Calculated properties

When AuHgGa2 in Cmcm, no. 63 is calculated with r2SCAN+SOC, the density of states within about 0.2 eV of the Fermi energy is 0.333 states/eV per atom.
When aluminium diboride in P6/mmm, no. 191 (on the lattice of MgB2) is calculated with DFT-PBEsol, the density of states within about 0.2 eV of the Fermi energy is 0.145 states/eV per atom.
We ran rVV10 on VPtSe2Te2 in P-3m1, no. 164 and found that its density of states within about 0.2 eV of the Fermi energy is 0.560 states/eV per atom, its spin polarisation of the electronic states near the Fermi level is 74.07 %, its Voigt–Reuss–Hill shear modulus is 18.76 GPa, its polycrystalline Young's modulus (Hill) is 49.58 GPa, its c11 is 96.54 GPa and its c12 is 54.71 GPa.
We ran HLE17 on Zr5Pt4Au in P4/mmm and found that its density of states within about 0.2 eV of the Fermi energy is 0.976 states/eV per atom.
When L12 Pt3Ag in Pm-3m, no. 221 is calculated with N12-SX (remark: doubtful), the density of states within about 0.2 eV of the Fermi energy is 0.515 states/eV per atom.
We ran HSE12 on VAu5As in P4/mmm (on the lattice of VPd5As) (remark: doubtful: the cell isn't fully relaxed) and found that its density of states within about 0.2 eV of the Fermi energy is 0.371 states/eV per atom, its spin polarisation of the electronic states near the Fermi level is 22.16 % and its largest atomic spin magnetic moment is 2.797 μ_B.
When YFe2Al2 in I4/mmm, no. 139 is calculated with r2SCAN+rVV10, the density of states within about 0.2 eV of the Fermi energy is 0.752 states/eV per atom, the spin polarisation of the electronic states near the Fermi level is -24.66 % and the largest atomic spin magnetic moment is 2.160 μ_B.
When Ni3Au in P63/mmc, no. 194 (on the lattice of Ni3In) is calculated with DFT (LDA), the density of states within about 0.2 eV of the Fermi energy is 1.961 states/eV per atom, the spin polarisation of the electronic states near the Fermi level is -77.48 % and the largest atomic spin magnetic moment is 0.529 μ_B.
When CoCr2Se4 in C2/m, no. 12 is calculated with PBEsol+SOC, the density of states within about 0.2 eV of the Fermi energy is 0.512 states/eV per atom, the largest atomic spin magnetic moment is 2.865 μ_B and the maximum absolute m_orb over all atomic sites is 0.074 μ_B.
We ran r2SCAN+rVV10 on ZrSeTe in P21/m, no. 11 and found that its density of states within about 0.2 eV of the Fermi energy is 0.089 states/eV per atom.
We ran DFT (r2SCAN) on Ti3MoZn2 in Cmmm, no. 65 and found that its density of states within about 0.2 eV of the Fermi energy is 0.907 states/eV per atom, its Voigt–Reuss–Hill shear modulus is 49.05 GPa, its polycrystalline Young's modulus (Hill) is 131.3 GPa, its Poisson's ratio (Voigt–Reuss–Hill average) is 0.338, its v_L (polycrystal) is 5.501 km s⁻¹ and its transverse sound velocity v_t of the polycrystalline aggregate is 2.722 km s⁻¹.
When AuAg in I41/amd, no. 141 (started as Fddd) is calculated with DFT-PBEsol, the density of states within about 0.2 eV of the Fermi energy is 0.259 states/eV per atom, the avg. Fermi velocity v_F is 12.22 10⁵ m/s, the Voigt–Reuss–Hill shear modulus is 34.08 GPa, the polycrystalline Young's modulus (Hill) is 94.86 GPa, the c11 is 173.0 GPa and the c12 is 127.4 GPa.
When ordered ReSi0.5Ge0.5 in P21, no. 4 is calculated with DFT-PBEsol, the density of states within about 0.2 eV of the Fermi energy is 0.685 states/eV per atom, the Voigt–Reuss–Hill shear modulus is 94.11 GPa, the polycrystalline Young's modulus (Hill) is 250.9 GPa, the Poisson's ratio (Voigt–Reuss–Hill average) is 0.333, the v_L (polycrystal) is 5.179 km s⁻¹ and the transverse sound velocity v_t of the polycrystalline aggregate is 2.591 km s⁻¹.
We ran HSEsol on IrB in Cmcm (+3% biaxial strain in the (010) plane, other dimensions held) and found that its density of states within about 0.2 eV of the Fermi energy is 0.071 states/eV per atom, its energy difference ΔE with respect to the unstrained lattice is 41.25 meV atom⁻¹ and its direction-averaged in-plane stress σ_ip (positive for tension) is 19.10 GPa.
We ran GAM on Pd2B in Pnnm, no. 58 and found that its density of states within about 0.2 eV of the Fermi energy is 0.279 states/eV per atom.
When Fe2IrB3 in R32, no. 155 is calculated with HISS, the density of states within about 0.2 eV of the Fermi energy is 0.304 states/eV per atom.
When YRh2B2C in I4/mmm (at 10 GPa) is calculated with TM, the density of states within about 0.2 eV of the Fermi energy is 0.323 states/eV per atom.
When ZrMnIr in Imma (-0.75% biaxial strain in the (001) plane) is calculated with DFT-PBEsol, the density of states within about 0.2 eV of the Fermi energy is 0.974 states/eV per atom, the largest atomic spin magnetic moment is 2.097 μ_B, the energy difference ΔE with respect to the unstrained lattice is 1.949 meV atom⁻¹ and the direction-averaged in-plane stress σ_ip (positive for tension) is -2.620 GPa.
We ran DFT-PBEsol on Fe4CoGa5 in P4/mmm, no. 123 and found that its density of states within about 0.2 eV of the Fermi energy is 0.972 states/eV per atom, its spin polarisation of the electronic states near the Fermi level is -67.53 % and its largest atomic spin magnetic moment is 0.741 μ_B.
When barium dioxide in I41/amd, no. 141 is calculated with DFT (LDA), the density of states within about 0.2 eV of the Fermi energy is 1.381 states/eV per atom and the relative energy E_rel (reference: I4/mmm structure) is 1103 meV atom⁻¹.
When SrMoS3 in Pm-3m, no. 221 is calculated with r2SCAN+SOC, the density of states within about 0.2 eV of the Fermi energy is 0.506 states/eV per atom.
We ran DFT (LDA) on MnCo2Si in Fm-3m, no. 225 (on the lattice of MnRh2Si) and found that its density of states within about 0.2 eV of the Fermi energy is 0.379 states/eV per atom, its avg. Fermi velocity v_F is 4.377 10⁵ m/s, its spin polarisation of the electronic states near the Fermi level is 92.01 % and its largest atomic spin magnetic moment is 2.985 μ_B. As measured, unstrained MnCo2Si (L21, Fm-3m) has an ordered moment of 3.6 μB (for Mn).
When W2Pd3Pt3 in C222 is calculated with DFT (r2SCAN), the density of states within about 0.2 eV of the Fermi energy is 0.608 states/eV per atom.
We ran MS-PBEl on Y3HfN4 in Cmmm, no. 65 and found that its density of states within about 0.2 eV of the Fermi energy is 0.138 states/eV per atom.